Computed values

* Ti2Cu(001) surface (I4/mmm), thickness t = 5.3 Å: MACE-MPA-0 (machine-learned potential) γ_surf 2.2 J m⁻²
* InGaPAs(11-20) surface (R3m), thickness t = 6.2 Å: HSE06@PBE ionization energy 5.5 eV
* HfSiC2(11-20) surface (R3m), thickness t = 8.2 Å: HSE06@PBE CBM depth below vacuum 2.7 eV
* cubic SrF2(111) surface, thickness t = 16.6 Å: PBEsol CBM depth below vacuum 1.2 eV
* WMoSe4 (Pmma), 2D sheet, thickness 1 layer: LDA CBM depth below vacuum 4.1 eV
* InAl3O6 (Cm), point defect N_O (site 4 of 6), 8.33% N substitution: WC total spin magnetic moment of the cell 1 μ_B, maximum local spin moment 0.499 μ_B
* AsI3 (P-31m), 2D sheet, layer count 4: PBE+D3(BJ) ionization energy 6.0 eV
* CoNiGeSi (P4mm), (110) surface, 4.4 Å film: PBE average DOS within approximately ±0.2 eV of the Fermi level 0.791 states/eV per atom
* Y2AlInN4 (R3m), neutral point defect Al_In, periodic cell with 32 atoms: SCAN calculated largest energy gap near the Fermi level 1.370 eV, calculated energy gap between occupied and unoccupied states 1.370 eV
* Sb2SSeTe (R3m), 2D sheet, layer count 2: HSE06@PBE (remark: doubtful) ionization energy 5.2 eV
* CdZnO2 (Cm), neutral Zn vacancy, under +3% of biaxial strain in the (10-10) plane (on the ordered crystal's own axes), 36-atom cell, from the pure elements: LDA (remark: doubtful: it includes the strain energy of another functional's geometry) ΔEf 5.6 eV
* KHg2 (Imma): PBEsol average DOS within approximately ±0.2 eV of the Fermi level 0.529 states/eV per atom
* LaSO(110) surface (Cmce), thickness t = 8.1 Å: PBE0@PBE CBM depth below vacuum 1.0 eV
* A15 Nb3Ga (Pm-3n), neutral point defect V_Ga, periodic cell with 32 atoms: r²SCAN average DOS within approximately ±0.4 eV of the Fermi level 1.071 states/eV per atom
* Ti2WSi6, film with its surfaces parallel to the (100) planes, thickness ≈ 8 Å, indexed as {001} in the underlying tetragonal cell, Ge substituted for the outermost Si: PBE average DOS within approximately ±0.2 eV of the Fermi level 0.540 states/eV per atom
* TaVN2(11-20) surface (P-6m2), thickness t = 8.5 Å: PBEsol work function φ 4.2 eV